Computed values

formula  case  method  remark  result
a-SiO2 in the dried state (surface concentration of free OH: 1.4/nm²) with Si sites that are strained and exposed  reaction O-H* + Ru(tmm)(CO)3 → O-Ru(CO)3(tmm·H)* (Ru(tmm)(CO)3 = tricarbonyl(trimethylenemethane)ruthenium) at a full inhibitor layer of (dimethylamino)trimethylsilane (bound by SiMe3(NMe2) → SiC3H9* + C2H6N*; 0.7 per nm²), 1.45 nm² cell  HSE06-D3(BJ)//r2SCAN+rVV10  not checked against measurements; one patch of a glass that a learned potential made; the slab has a lower form  transition-state energy (relative to the separated reactants) 0.47 eV; activation barrier (from the adsorbed state) 1.26 eV; shift of the transition-state energy by the inhibitor (inhibited less uninhibited surface, each at its best site) 0.28 eV; reaction energy (from the separated reactants to the adsorbed products) -0.73 eV
a-HfO2 slab with 6.7 surface OH per nm²  reaction [C2H2N3]* + HfCl4 → Cl* + [C2H2N3]HfCl3* at a full inhibitor layer of 1,2,4-triazole (bound by triazole + OH* → C2H2N3* + H2O; 4.2 per nm²), 1.19 nm² cell  r2SCAN+rVV10  not checked against measurements; one patch of a glass that a learned potential made  reaction energy (from the separated reactants to the adsorbed products) -1.47 eV
Ru(0001) surface with a full monolayer of hydrogen adsorbed at fcc sites  MoF6 adsorbed, 1.01 nm² cell  r2SCAN+rVV10  a structure isn't fully relaxed  shortest distance from the molecule's F to the surface's Ru 3.19 Å; net Bader charge of the adsorbed molecule -0.38 e
pristine W(110)  reaction Ru(tmm)(CO)3 → Ru(tmm)(CO)2* + CO* (Ru(tmm)(CO)3 = tricarbonyl(trimethylenemethane)ruthenium) at a full inhibitor layer of aniline (bound by aniline → C6H6N* + ½ H2; 2.7 per nm²), 1.48 nm² cell, gas at 10 Pa  transition-state theory on r2SCAN+rVV10  not checked against measurements; with estimated vibrations  Arrhenius activation energy of the reaction from the adsorbed state (250 °C) 0.09 eV; log10 of the prefactor of the reaction from the adsorbed state in s⁻¹ (250 °C) 10.4; log10 of the rate constant of the reaction from the adsorbed state in s⁻¹ (250 °C) 9.6; log10 of the reverse rate constant in s⁻¹ (250 °C) 4.2; log10 of the forward rate per site in s⁻¹, ignoring the reverse reaction (250 °C) 2.1
clean (100)-oriented TiN surface  reaction Mo(CO)6 → Mo(CO)5* + CO* at a full inhibitor layer of 1,3-dimethylimidazol-2-ylidene (bound by IMe → C5H7N2* + ½ H2; 3.4 per nm²), 1.78 nm² cell, gas at 10 Pa  transition-state theory on r2SCAN+rVV10  not checked against measurements; an unconfirmed saddle; its electronic state is in doubt; the adsorbed precursor is ionized, so this holds only at about one per cell; with estimated vibrations  Arrhenius activation energy of the reaction from the adsorbed state (250 °C) 0.43 eV; log10 of the prefactor of the reaction from the adsorbed state in s⁻¹ (250 °C) 10.6; log10 of the rate constant of the reaction from the adsorbed state in s⁻¹ (250 °C) 6.5; log10 of the forward rate per site in s⁻¹, ignoring the reverse reaction (250 °C) 1.3
pristine Cu(111)  reaction Ru(EtCp)2 → C14H17Ru* + H* (by C-H scission; Ru(EtCp)2 = bis(ethylcyclopentadienyl)ruthenium) at a full inhibitor layer of 1,2-ethanedithiol (bound by ethanedithiol → C2H5S2* + ½ H2; 6.1 per nm²), less one molecule per cell,, 1.48 nm² cell  r2SCAN+rVV10  the inhibitors move aside, over an unknown barrier; the reference layer relaxed to a lower form  Bader charge of the reacting Cu atom at the transition state 0.20 e; Bader charge of the reacting C atom at the transition state -0.18 e; Bader charge of the reacting H atom at the transition state -0.15 e
amorphous MoO3 with 4.1 × 10¹⁴ OH/cm² (model of Mo native oxide)  (2,4-dimethylpentadienyl)(ethylcyclopentadienyl)ruthenium adsorbed, 1.46 nm² cell  transition-state theory on HSE06-D3(BJ)//r2SCAN+rVV10  not checked against measurements; an electron probably moves on adsorption; its electronic state is in doubt; one patch of a glass that a learned potential made; the adsorbed molecule is an ion  Arrhenius activation energy of molecular desorption (250 °C) 1.85 eV; log10 of the rate constant of molecular desorption in s⁻¹ (150 °C) -4.6; log10 of the rate constant of molecular desorption in s⁻¹ (250 °C) -0.3; log10 of the rate constant of molecular desorption in s⁻¹ (350 °C) 2.5; log10 of the rate constant of molecular desorption in s⁻¹ (450 °C) 4.5
pristine Mo(110)  tris(tert-butoxy)(hydroxy)silane adsorbed on a full inhibitor layer of aniline (bound by aniline → C6H6N* + ½ H2; 2.6 per nm²), less one molecule per cell,, 1.54 nm² cell  transition-state theory on optB88-vdW//r2SCAN+rVV10  not checked against measurements; with estimated vibrations  Arrhenius activation energy of molecular desorption (250 °C) 1.47 eV; log10 of the rate constant of molecular desorption in s⁻¹ (150 °C) 2.2; log10 of the rate constant of molecular desorption in s⁻¹ (250 °C) 5.5; log10 of the rate constant of molecular desorption in s⁻¹ (350 °C) 7.8